DFT results

1. transition state of the gas-phase protolysis Al(N(CH3)2)3 + PH3 → Al(N(CH3)2)2(PH2) + HN(CH3)2, reaction path with 2S+1 = 1: ωB97X-D3(BJ) H···N separation in the nascent bond 1.41 angstrom, Mayer bond index for the forming H-N bond 0.28
2. product complex of Nb(N(CH3)2)5 + H2O2 → Nb(N(CH3)2)4(OOH) + HN(CH3)2 (gas-phase protolysis), multiplicity = 1: ωB97X-D3(BJ) H-N bond distance (bond that forms during the reaction) 1.02 angstrom, Mayer bond order of the H–N bond formed in the reaction 0.95